Formula & Symmetry & Case & Theory & Remark & Result \\
\hline
4H-CSi & - & F$_\text{i}$-F$_\text{i}$ complex, 4H polytype, charge -1, spin 1/2, about Cs symmetry, nucleus: Si with 4 C at 1.81 to 1.90 Å, 1.81 Å from the atom with the most spin, mean of 2 alike & DD-PBE0 on HSE06 geometries & this charge is never the stable one & net spin within the atom's Voronoi cell 0.010 electrons \\
native oxide of tungsten, modeled as amorphous WO$_{3}$ with 4.1 OH per nm² & - & reaction O-H* + RuCp2 → O-Ru(C5H5)* + CpH (RuCp2 = bis(cyclopentadienyl)ruthenium), at a gas pressure of 10 Pa, in a 1.46 nm² simulation cell & transition-state theory on r2SCAN+rVV10 & this method missed its lab check on sticking probabilities; an approximate top, which may be no true saddle; one patch of a glass that a learned potential made; other bonds change too; with estimated vibrations & log10 of the site-normalised net rate (s⁻¹) at 150 °C, parallel reactions not considered -1.9; log10 of the site-normalised net rate (s⁻¹) at 250 °C, parallel reactions not considered -1.5; log10 of the site-normalised net rate (s⁻¹) at 350 °C, parallel reactions not considered -1.2; log10 of the site-normalised net rate (s⁻¹) at 450 °C, parallel reactions not considered -1.0 \\
coherent epitaxial Zn layer on a one-monolayer-thick WS$_{2}$ sheet & - & - & rev-vdW-DF2 & the same calculation in r2SCAN+rVV10 missed its lab check on wetting & film growth energy per atom for monolayer 3, referenced to the relaxed bulk metal 0.15 eV \\
hydroxylated m-ZrO$_{2}$($\bar{1}$11) with 4.5 × 10¹⁴ bridging OH/cm² & - & bis(ethylcyclopentadienyl)ruthenium adsorbed on a full inhibitor layer of aniline (bound by aniline + OH* → C6H6N* + H2O; 2.3 per nm²), at a gas pressure of 10 Pa, in a 1.33 nm² simulation cell & transition-state theory on optB88-vdW//r2SCAN+rVV10 & not checked against measurements; with estimated vibrations & log10 of the equilibrium fractional coverage by the intact molecule at 250 °C, ignoring reactions -3.5 \\
MoCl$_{2}$ adsorbed on the Si-terminated (10$\bar{1}$1) surface of hexagonal MoSi$_{2}$ & - & - & r2SCAN+rVV10//rev-vdW-DF2 & the same calculation in rev-vdW-DF2 missed its lab check; a bond is so stretched that an adsorbate may be little more than its pieces; some starts fell apart, so it may be short-lived & formation energy referenced to solid Mo and gas-phase HCl and H$_{2}$ -2.32 eV \\
adsorbate layer of NH on Mo$_{5}$Si$_{3}$(110) with Si termination & - & 1.01 nm² of surface per periodic cell & optB88-vdW//rev-vdW-DF2 & not checked against measurements; the surface itself rearranges; at best metastable in rev-vdW-DF2; lies above a mixture of thinner and denser layers in rev-vdW-DF2 & average formation energy per adsorbate at a coverage of 17.9 nm⁻², relative to gas-phase NH$_{3}$ and H$_{2}$ -0.04 eV \\
GaAs & F-43m & ordered alloy with Zn on 1 of 8 Ga sites, neutral Ga7ZnAs8 cell of symmetry F-43m, in tension along [111], other stresses relaxed & r²SCAN & - & transverse strain ε$_{⊥}$ orthogonal to [1$\bar{1}$0] and the load under an applied tensile strain of 1% -0.2 %; transverse strain ε$_{⊥}$ orthogonal to [1$\bar{1}$0] and the load under an applied tensile strain of 2.5% -0.6 %; transverse strain ε$_{⊥}$ orthogonal to [1$\bar{1}$0] and the load under an applied tensile strain of 5% -1.0 %; transverse strain ε$_{⊥}$ orthogonal to [1$\bar{1}$0] and the load under an applied tensile strain of 7.5% -1.5 %; transverse strain ε$_{⊥}$ orthogonal to [1$\bar{1}$0] and the load under an applied tensile strain of 10% -1.7 %; transverse strain ε$_{⊥}$ orthogonal to [1$\bar{1}$0] and the load under an applied tensile strain of 12.5% -1.9 % \\
amorphous InGaZnO$_{4}$ quenched at 270 K/ps & - & O atom (neighbours In at 2.05 Å (which has 5 O), In at 2.05 Å (5 O), In at 2.10 Å (6 O)), defect-free, melt-quenched sample 1, broadened by 1 eV, energy scale aligned to the experimental peak of ZnO & r2SCAN with half a core hole & not checked against measurements; a learned potential made the glass & O K-edge absorption intensity at the top of peak 1 of 4 (as a cross section) 0.68 Mb; O K-edge XANES peak height (absolute cross section, 2nd of 4 peaks) 0.91 Mb; O K-edge XANES intensity at the top of peak 3 of 4 (as a cross section) 0.80 Mb; maximum cross-section of the 4th of 4 peaks in the O K-edge absorption spectrum 0.57 Mb \\
gaseous FeI3 & - & name: iron triiodide & ωB97M-V without VV10//ωB97X-D3(BJ) & not checked against measurements & mean static electronic polarisability 23.2 Å^3 \\
GeS$_{2}$ in the amorphous state & - & reaction Ge-S + H2O → Ge-OH + H-S of one molecule with one Ge-S bond, search over bonds of this kind, lowest result & PBE0-D3(BJ) on r2SCAN+rVV10 geometries & the same calculation in r2SCAN+rVV10 missed its lab check on reaction energies; a learned potential made the glass; the attacked bond doesn't fully break & overall reaction energy from the free gas molecule and guest-free glass to the product (negative if downhill) -0.77 eV \\
reaction Ti(N(CH3)2)2* + H* → Ti(N(CH3)2)* + HN(CH3)2* on Si-terminated C49-TiSi2(021) (axes a < c < b) & - & - & rev-vdW-DF2 & this method puts whole depositions too far uphill & reaction energy at infinite separation of the adsorbed species 0.21 eV \\
bare W(110) & - & reaction RuCpEt(CO)2 → C9H9O2Ru* + H* (by C-H scission; RuCpEt(CO)2 = dicarbonyl(cyclopentadienyl)(ethyl)ruthenium), 1.13 nm² cell, gas at 10 Pa & transition-state theory on r2SCAN+rVV10 & this method missed its lab check on sticking probabilities & Arrhenius activation energy for reaction from the adsorbed state (250 °C) 0.10 eV; log10(ν / s⁻¹) of the reaction out of the adsorbed state at 250 °C 13.1; log10 of the rate constant from the adsorbed state in s⁻¹ at 250 °C 12.2; log10 of the backward rate constant (s⁻¹) at 250 °C 4.3; log10 of the reaction probability per surface collision at 250 °C 0.0 \\
the gas-phase dissociative electron attachment e⁻ + 4-ClC6H4NH2 → C6H4Cl⁻ (SMILES Clc1cc[c]cc1) + NH2 & - & parent molecule: 4-chloroaniline & r2SCAN-D4//ωB97X-D3(BJ) & not checked against measurements & thermochemical reaction threshold ΔE(0 K) 2.99 eV \\
gas-phase dissociative ionization e⁻ + C6F14 → n-C4F9⁺ + C2F5 + 2 e⁻ & - & parent molecule: perfluorohexane & ωB97M-V//ωB97X-D3(BJ) & - & thermochemical reaction threshold ΔE(0 K) 12.57 eV \\
monoclinic HfO$_{2}$ & P2$_{1}$/c & Mo$_\text{i}$, net spin moment: 0 μB for charge 0, 1 μB for charge -1, metastable defect configuration for charge 0 & r²SCAN & a lower electronic state was found; the host also self-traps holes; such energies were too low in their lab check & vertical emission energy for radiative hole capture at charge state -1 2.95 eV \\
the reaction CHCNH* → CNH* + CH* on Rh(111) & - & - & RPBE//rev-vdW-DF2 & - & activation energy from the adsorbed reactant 0.72 eV \\